Computed values

ZrPtSi [#216]
functional: DFT-PBE
wavenumber of the lowest-lying optical phonon at the Brillouin zone centre (negative if imaginary): 204.5 1/cm
direction-averaged optical dielectric constant: 16.38
direction-averaged n(0): 4.047
Δn (n<sub>e</sub> − n<sub>o</sub>): 0.000

YB<sub>6</sub> (yttrium hexaboride) [#221]
functional: PET-OMat-S (machine-learned potential)
wavenumber of the lowest-lying optical phonon at the Brillouin zone centre (negative if imaginary): 121.1 1/cm

GeSb<sub>2</sub>SeTe<sub>3</sub>, two-dimensional crystal
functional: optB88-vdW
wavenumber of the lowest-lying optical phonon at the Brillouin zone centre (negative if imaginary): 25.95 1/cm

V<sub>2</sub>WC<sub>3</sub> [#190]
functional: PET-OMAD-S (machine-learned potential)
wavenumber of the lowest-lying optical phonon at the Brillouin zone centre (negative if imaginary): 187.4 1/cm

MoGeSi [#123]
functional: SevenNet-l3i5 (machine-learned potential)
wavenumber of the lowest-lying optical phonon at the Brillouin zone centre (negative if imaginary): 115.0 1/cm

ordered Sn<sub>0.5</sub>Si<sub>0.5</sub>C [#156]
functional: DFT (LDA)
wavenumber of the lowest-lying optical phonon at the Brillouin zone centre (negative if imaginary): 180.9 1/cm

TaCu [#12]
functional: PET-OMat-S (machine-learned potential)
wavenumber of the lowest-lying optical phonon at the Brillouin zone centre (negative if imaginary): 58.34 1/cm

GeSnS<sub>2</sub>Se<sub>2</sub>, two-dimensional crystal, biaxial in-plane strain ε = +2.4%
functional: DFT-r2SCAN
wavenumber of the lowest-lying optical phonon at the Brillouin zone centre (negative if imaginary): 81.68 1/cm

TiIrO<sub>4</sub> [#65]
functional: MACE-MPA-0 (machine-learned potential)
wavenumber of the lowest-lying optical phonon at the Brillouin zone centre (negative if imaginary): -174.3 1/cm

ZrS3 [P21/m]
functional: MACE-MPA-0+D3(BJ) (machine-learned potential)
wavenumber of the lowest-lying optical phonon at the Brillouin zone centre (negative if imaginary): 63.24 1/cm

SiO<sub>2</sub> (silicon dioxide) [#227], ε = +2.4% along [111], all other strain components zero
functional: non-SCC DFTB (tight binding)
wavenumber of the lowest-lying optical phonon at the Brillouin zone centre (negative if imaginary): -69.08 1/cm

ordered Sc<sub>0.5</sub>Al<sub>0.5</sub>N [#156]
functional: DFT-PBEsol
wavenumber of the lowest-lying optical phonon at the Brillouin zone centre (negative if imaginary): 207.4 1/cm
direction-averaged optical dielectric constant: 5.936
direction-averaged n(0): 2.436
Δn (n<sub>e</sub> − n<sub>o</sub>): -0.003